Compound	Space group	measured	Functional	Remark	Formation energy [eV per atom]
LuHf₃Pd₄	Cm	-	MACE-MPA-0 (machine-learned potential)	-	-0.73
Au₃Zn	P6̄m2	-	MACE-MPA-0 (machine-learned potential)	-	-0.08
Pb₆GeSn₅	P3m1	-	DFT (PBEsol)	-	0.23
Ba₃SSe₂	Immm	-	DFT-LDA	-	-2.13
C15 LaNi₂	-	LaNi2 (phase not stated): formation enthalpy -59.9 kJ/mol	MACE-MPA-0 (machine-learned potential)	-	-0.32
LiSr2AgO4	P4/mmm	-	r²SCAN+D4	-	-2.04
YSeF	P6̄m2	-	DFT (r2SCAN)	-	-3.21
Ag2HgGeSe3Te	Cm	-	PET-OMAD-S (machine-learned potential)	-	-0.14
Zn2AlBiO6	R3	-	SevenNet-l3i5 (machine-learned potential)	-	-1.55
Nb₂Pt	I4/mcm	-	TM	-	-0.39
Zr2Cu3In2	R-3m	-	DFT (PBEsol)	-	-0.09
RbKPdBr₃Cl	Pm	-	MS2	doubtful: it includes the strain energy of another functional's geometry	-1.36
MgScCuTe₃	P2₁/m	-	hybrid DFT (HSE06)	doubtful: it includes the strain energy of another functional's geometry	-0.92
CuAgCdSnS4	I-4	-	vdW-DF-cx	-	-0.49
Ba2Cu2STe2	C2/m	-	MS2	doubtful: it includes the strain energy of another functional's geometry	-1.16
LiAlS₂	I4̄2d	-	DFT-LDA	-	-1.38
PtIn2	I4/mcm	-	DFT (PBEsol)	-	-0.41
Ta₃NbCo₂	Fmm2	-	DFT (PBEsol)	-	-0.25
GaAl₄P₅	I4̄	-	r²SCAN+D3(BJ)	doubtful: it includes the strain energy of another functional's geometry	-0.68
MnPt₅	P4/mmm	-	DFT (r2SCAN)	not the ground state	-0.25
TiSn₃S₈	R3̄m	-	optB86b-vdW	doubtful: it includes the strain energy of another functional's geometry	-0.73
MgZrPdAg	F-43m	-	DFT (PBEsol)	-	-0.41
Hf2Ge	I4/mcm	-	hybrid DFT (HSE06)	-	-0.74
FeNiSi₂	P4/mmm	-	BLYP	doubtful: it includes the strain energy of another functional's geometry	0.05